First-principles data

- MgNi$_{2}$O$_{4}$(101) surface in I4$_{1}$/a, #88, terminated by half a plane of Ni, with Mg beneath: r²SCAN perpendicular relaxation of the outermost nickel atoms away from the slab's central plane -0.07 angstrom
- La$_{2}$RhAl$_{4}$Ge$_{2}$(001) surface in I4/mmm, #139, La-terminated, with Ge beneath: r²SCAN perpendicular relaxation of the outermost lanthanum atoms away from the slab's central plane -0.14 angstrom
- Ca$_{2}$CoSbO$_{6}$(010) surface in P2$_{1}$/c, #14, terminated by 2 O, with Ca beneath: r²SCAN+U perpendicular relaxation of the outermost oxygen atoms away from the slab's central plane -0.17 angstrom
- Ba$_{2}$MgO$_{3}$(001) surface in C2/c, #15, O-terminated, with Ba beneath: r²SCAN perpendicular relaxation of the outermost oxygen atoms away from the slab's central plane -0.21 angstrom
- V$_{2}$CrGe(001) surface in P4$_{2}$/mmc, #131, terminated by half a plane of Cr, with V$_{2}$Ge beneath: r²SCAN perpendicular relaxation of the outermost chromium atoms away from the slab's central plane 0.00 angstrom
- beta-triboron silicide(110) surface, B-terminated, with 2 B beneath: r²SCAN perpendicular relaxation of the outermost boron atoms away from the slab's central plane -0.15 angstrom
- C14 WFe$_{2}$(10$\bar{1}$1) surface, terminated by half a plane of Fe, with 2 Fe beneath: r²SCAN perpendicular relaxation of the outermost iron atoms away from the slab's central plane -0.21 angstrom
- W2CoB2 in Immm, (001) surface, ending in half a plane of CoB2 over W: r²SCAN perpendicular relaxation of the outermost boron atoms away from the slab's central plane -0.25 angstrom, perpendicular relaxation of the outermost cobalt atoms away from the slab's central plane -0.04 angstrom
- Zr$_{2}$PdSb$_{3}$(001) surface in P$\bar{4}$m2, #115, Sb-terminated, with Zr beneath: r²SCAN perpendicular relaxation of the outermost antimony atoms away from the slab's central plane -0.10 angstrom
- Nb$_{2}$Rh$_{2}$GaSb(101) surface in I$\bar{4}$2d, #122, terminated by half a plane of Rh, with NbSb, Rh and NbGa beneath: r²SCAN perpendicular relaxation of the outermost rhodium atoms away from the slab's central plane -0.22 angstrom
- MoN (molybdenum mononitride) in Pnma, #62, (001) surface plane, N-terminated, with Mo beneath: r²SCAN perpendicular relaxation of the outermost nitrogen atoms away from the slab's central plane -0.27 angstrom
- CrSi2-type HfSn$_{2}$(11$\bar{2}$1) surface, HfSn$_{2}$-terminated, with HfSn$_{2}$ and HfSn$_{2}$ beneath: r²SCAN perpendicular relaxation of the outermost hafnium atoms away from the slab's central plane -0.32 angstrom